Computed values

compound	symmetry	case	theory	remark	E_vac − E_CBM [eV]	lab value
rhombohedral Li₂NbBiO₆(11-20) slab	#148	thickness t = 7.8 Å	BLYP	-	5.81	-
orthorhombic InGaAlAs₃(0 1 0) slab	#44	thickness t = 8.3 Å	PBE	-	3.93	-
rhombohedral CuNbO₃(11-20) slab	#167	thickness t = 7.7 Å	AM05	-	4.46	-
monoclinic HfSnSe₄	#12	sheet, 1-layer slab	r2SCAN	-	5.19	-
gamma-CuI(1 1 0) slab	#216	thickness t = 8.4 Å	PBE+D3(BJ)	-	2.95	CuI (F-43m): electron affinity 3 eV
ZrNCl	R-3m	sheet, 2 layers	vdW-DF-C09	-	4.87	-
rhombohedral InGaAsSb(11-20) slab	#160	thickness t = 6.6 Å	PBE	-	4.40	-
monoclinic CdZnTe₂(0 1 0) slab	#8	thickness t = 4.4 Å	r2SCAN	-	3.04	-
InSbSeTe2	R3m	sheet, 2 layers	PBE+D3(BJ)	doubtful	4.21	-
Mo₃SeS₅	-	sheet	HSE06@PBE	doubtful	3.94	-
trigonal LiAlS₂(11-20) slab	#156	thickness t = 11.3 Å	rev-vdW-DF2	-	3.79	-
beta-Si₃N₄(0001) slab	#176	thickness t = 5.9 Å	r2SCAN	-	3.57	Si3N4 (amorphous): electron affinity 2 eV
Cu2ClI	Pmc21	(010) surface, 21.0 Å film	PBE	-	3.96	-
monoclinic LaTaO4	P21/c	(001) surface, 11.5 Å film	PBEsol	-	1.79	-
monoclinic SiO₂(0 1 0) slab	#9	thickness t = 4.4 Å	HSE06@PBE	-	2.40	SiO2 (phase not stated): electron affinity 0.9 eV
orthorhombic In₂GaP₂As(0 1 0) slab	#44	thickness t = 18.4 Å	PBEsol	-	4.20	-
rhombohedral SnGeSTe(11-20) slab	#160	thickness t = 8.3 Å	PBE	-	3.96	-
trigonal Si₃Ge₂Sn(11-20) slab	#156	8.1-Å-thick slab passivated with hydrogen	HSE03	-	3.25	-
w-BN(11-20) slab	#186	thickness t = 5.1 Å	HSEsol	-	2.20	BN (cubic, F-43m): electron affinity -0.3 eV
rhombohedral Be₂PI	#160	sheet, thickness of 3 layers	r²SCAN+D3(BJ)-ATM	doubtful	5.32	-
vacancy-ordered double perovskite Cs₂SnCl₆(1 1 1) slab	-	thickness t = 17.9 Å	PBEsol	-	4.14	-
trigonal Mg₂SSe(11-20) slab	#156	thickness t = 10.4 Å	HSE06@PBE	-	3.02	-
Ga2TeSe	R3m	sheet, 2 layers	LDA	doubtful	4.26	-
trigonal Cd₃ZnSe₂Te₂(11-20) slab	#156	thickness t = 4.4 Å	PBE	-	3.48	-